First-principles data

Calculations on ZnGa$_{2}$Al (No. 123) with r²SCAN yield an ε″ (interband, 0.5 eV) of 90, an ε″ (interband, 0.75 eV) of 48, an ε″ (interband, 1 eV) of 44, an ε″ (interband, 1.25 eV) of 63, an ε″ (interband, 1.5 eV) of 41 and an ε″ (interband, 2 eV) of 25.